First-principles data

According to rVV10, rhombohedral In3Se4 [No. 166] (uniaxial [1-100] strain of -3.6%, laterally clamped) has an average DOS within approximately ±0.2 eV of the Fermi level of 0.186 states/eV per atom, an energy difference ΔE with respect to the unstrained lattice of 9.597 meV atom⁻¹ and a longitudinal stress in uniaxial tension (+) or compression (−) of -3.355 GPa.
At the LDA level, hexagonal BaPdSe3 [No. 194] shows an average DOS within approximately ±0.2 eV of the Fermi level of 0.337 states/eV per atom.
According to PBEsol, tetragonal Sr2Pd4As3 [No. 119] (6 GPa) has an average DOS within approximately ±0.2 eV of the Fermi level of 0.479 states/eV per atom.
At the PBEsol level, LaAuGa6 [P4/mmm] shows an average DOS within approximately ±0.2 eV of the Fermi level of 0.275 states/eV per atom.
According to SOGGA, Fe2Pd2Ni3 [C2/m] (+1.6% biaxial strain in the (001) plane, other dimensions held) has an average DOS within approximately ±0.2 eV of the Fermi level of 1.000 states/eV per atom, a spin polarisation of the electronic states near the Fermi level of -71.63 % and a maximum atom-resolved spin moment of 2.887 μ_B.
At the PBEsol level, LaRh2O6 [P-31m] shows an average DOS within approximately ±0.2 eV of the Fermi level of 0.577 states/eV per atom, a spin polarisation of the electronic states near the Fermi level of -6.08 % and a maximum atom-resolved spin moment of 0.713 μ_B.
According to PBEsol, tetragonal CrPt6P [No. 123] has an average DOS within approximately ±0.2 eV of the Fermi level of 1.151 states/eV per atom, a spin polarisation of the electronic states near the Fermi level of 37.16 %, a maximum atom-resolved spin moment of 2.902 μ_B, a MAE per atom (> 0 for easy axis) of 0.647 meV atom⁻¹, a K_MCA (> 0 for an easy axis) of 7.107 MJ/m³ and an orbital moment of the most magnetic element of 0.150 μ_B.
At the PBEsol level, rhombohedral Al2CS [No. 166] shows an average DOS within approximately ±0.2 eV of the Fermi level of 0.050 states/eV per atom.
According to HSEsol, hexagonal NbMo3Co3 [No. 187] (uniaxially strained by -0.75% along [11-20]) has an average DOS within approximately ±0.2 eV of the Fermi level of 0.595 states/eV per atom.
At the HSE06 level, monoclinic Cu3Co4Ru [No. 8] (lattice fixed to that of Rh3Co4Ru) shows an average DOS within approximately ±0.2 eV of the Fermi level of 0.288 states/eV per atom, a spin polarisation of the electronic states near the Fermi level of -0.23 % and a maximum atom-resolved spin moment of 2.252 μ_B.
At the HISS level, hexagonal Pd2BiTe [No. 187] (uniaxially strained by -1.2% along [1-100]) shows an average DOS within approximately ±0.2 eV of the Fermi level of 0.361 states/eV per atom, an average Fermi velocity of 6.982 10⁵ m/s, an energy difference ΔE with respect to the unstrained lattice of 0.475 meV atom⁻¹ and a longitudinal stress in uniaxial tension (+) or compression (−) of -0.629 GPa.
According to AM05, rhombohedral Ag5PdSn2 [No. 160] has an average DOS within approximately ±0.2 eV of the Fermi level of 0.299 states/eV per atom.
At the PBEsol level, orthorhombic Sr2Rh2Ni [No. 71] shows an average DOS within approximately ±0.2 eV of the Fermi level of 0.933 states/eV per atom.
According to r²SCAN+D3(BJ), rhombohedral TaSe2 [No. 166] (uniaxial [1-100] strain of +2.4%, laterally clamped) has an average DOS within approximately ±0.2 eV of the Fermi level of 0.569 states/eV per atom, an average Fermi velocity of 4.824 10⁵ m/s, an energy difference ΔE with respect to the unstrained lattice of 5.093 meV atom⁻¹ and a longitudinal stress in uniaxial tension (+) or compression (−) of 2.961 GPa.
According to PBEsol, monoclinic Mn3CoPtNi5 [No. 6] has an average DOS within approximately ±0.2 eV of the Fermi level of 1.129 states/eV per atom, a spin polarisation of the electronic states near the Fermi level of 1.32 % and a maximum atom-resolved spin moment of 3.105 μ_B.
At the HSE06 level, trigonal Ti2Ni4ZnAl [No. 164] (lattice fixed to that of Hf2Ni4ZnAl) shows an average DOS within approximately ±0.2 eV of the Fermi level of 0.626 states/eV per atom, a VRH shear modulus G of 12.07 GPa, a VRH-averaged elastic modulus E of 34.89 GPa, a stiffness matrix element C11 of 159.7 GPa, a stiffness matrix element C12 of 104.7 GPa and a stiffness matrix element C13 of 73.05 GPa.
At the vdW-DF level, HfZrAl [P63/mmc] shows an average DOS within approximately ±0.2 eV of the Fermi level of 0.996 states/eV per atom, a VRH shear modulus G of 53.11 GPa, a VRH-averaged elastic modulus E of 136.3 GPa, a stiffness matrix element C11 of 177.7 GPa, a stiffness matrix element C12 of 89.12 GPa and a stiffness matrix element C13 of 58.00 GPa.
At the r2SCAN level, monoclinic Mo2S3 [No. 11] ((001) in-plane biaxial strain of +2.25%) (remark: doubtful: the average over energy may be far from the value at the Fermi level itself, and can even change the other way) shows an average DOS within approximately ±0.2 eV of the Fermi level of 0.399 states/eV per atom.
According to revTPSS, trigonal Lu3PBi2 [No. 164] (-2.25% equibiaxial strain in (0001), other strain components zero) has an average DOS within approximately ±0.2 eV of the Fermi level of 0.241 states/eV per atom.
At the HSE06 level, Cu5Al3 [P3m1] (remark: doubtful) shows an average DOS within approximately ±0.2 eV of the Fermi level of 0.230 states/eV per atom.
At the LDA level, MoB [I41/amd] (+3% uniaxial strain along [001], other dimensions held) shows an average DOS within approximately ±0.2 eV of the Fermi level of 0.360 states/eV per atom.
At the LAK level, tetragonal FeAlSn [No. 107] (+2.25% equibiaxial strain in (001), other strain components zero) shows an average DOS within approximately ±0.2 eV of the Fermi level of 0.580 states/eV per atom, an average Fermi velocity of 5.436 10⁵ m/s, a spin polarisation of the electronic states near the Fermi level of -20.66 % and a maximum atom-resolved spin moment of 2.590 μ_B.
At the PBEsol level, rhombohedral Hf2Zr2N3 [No. 160] (uniaxial [0001] strain of +1.6%, laterally clamped) shows an average DOS within approximately ±0.2 eV of the Fermi level of 0.636 states/eV per atom, an energy difference ΔE with respect to the unstrained lattice of 3.809 meV atom⁻¹ and a longitudinal stress in uniaxial tension (+) or compression (−) of 5.951 GPa.
At the WC level, V2Pt3Zn [P4/mmm] (+1.6% biaxial strain in the (110) plane) shows an average DOS within approximately ±0.2 eV of the Fermi level of 0.611 states/eV per atom.